Calculated properties

At the r2SCAN level, hexagonal Fe6Ge6Zn (P6/mmm, #191) shows an orbital-resolved DOS at E_F for Fe 3d (eV⁻¹ per Fe atom) of 0.48, an orbital-resolved DOS at E_F for Zn 3d (eV⁻¹ per Zn atom) of 0.007, an orbital-resolved DOS at E_F for Ge 4s (eV⁻¹ per Ge atom) of 0.032 and an orbital-resolved DOS at E_F for Ge 4p (eV⁻¹ per Ge atom) of 0.17.

At the r2SCAN level, orthorhombic Na3O8Sr (Fmmm, #69) shows an imaginary part of the interband dielectric function at 0.5 eV of 9.7, an imaginary part of the interband dielectric function at 0.75 eV of 3.2, an imaginary part of the interband dielectric function at 1 eV of 1.1, an imaginary part of the interband dielectric function at 1.25 eV of 0.14, an imaginary part of the interband dielectric function at 1.5 eV of 0.01 and an imaginary part of the interband dielectric function at 2 eV of 0.00.

At the r2SCAN level, tetragonal B8Ru7Sr2 (P4_2/m, #84) shows an imaginary part of the interband dielectric function at 3 eV of 16 and an imaginary part of the interband dielectric function at 5 eV of 9.2.

At the r2SCAN level, tetragonal Al2Ni2Y (P4/nmm, #129) shows an unscreened Drude plasma frequency ħω_p of 4.84 eV, a minimum Drude plasma frequency over polarization directions of 3.56 eV, an energy of the lowest-lying plasmon of 15.25 eV, a quasi-static Q_LSPR (−ε_1/ε_2) at 633 nm of 0.51, a solar energy absorption of an opaque layer of 35 % and a VLT (10 nm film) of 34 %.

At the r²SCAN+rVV10 level, the 119Sn Mössbauer parameters of monoclinic BaGa2Se6Sn (C2/c, #15) shows an isomeric shift of Sn referred to CaSnO3 or SnO2 of 1.68 mm/s, a tin quadrupole splitting Δ of -1.18 mm/s, a principal component of the electric field gradient at the tin site of 14.2 ×10²¹ V/m² and a Sn-site field-gradient asymmetry parameter of 0.10.

At the r²SCAN+U level, cubic F6HgNiRb2 (Fm-3m, #225) shows a maximum local spin magnetic moment μ_spin within a sphere of 1.73 μ_B.

At the r²SCAN+rVV10 level, rhombohedral CrK3Pu3S8 (R-3m, #166) shows a shortest Cr–S bond length of 2.50 Å, a shortest Pu–S bond length of 2.75 Å and a shortest K–S bond length of 3.13 Å.

According to r2SCAN, SrCaZnSbAs (Cmc21) has a non-SOC r2SCAN band gap of 0.43 eV.

According to r2SCAN, orthorhombic Co2Mn (Cmcm, #63) has a L* value of 78, an a* of 0.00, a b* of 2 and a C*_ab of 2.

At the r²SCAN + spin-orbit coupling level, tetragonal Al2AuCoIr2Ti2 (P-4m2, #115) shows a MCA constant of 0.69 MJ/m³, a magnetocrystalline anisotropy (MCA) of 0.50 meV per magnetic atom and a spin-only magnetisation of 0.20 T.

According to r²SCAN+rVV10, triclinic C9H10ClNO (P-1, #2) has a m* of holes at 9° from the a-axis of 2.5 m0, a hole effective mass at 16° from the c axis of 8.9 m0 and an effective mass of holes at 6° to the ac-plane normal of 42 m0.

According to r²SCAN+U, tetragonal BaMn2O5Tb (P4/nmm, #129) has a largest sphere-integrated spin magnetic moment (4f moments omitted) of 3.87 μ_B.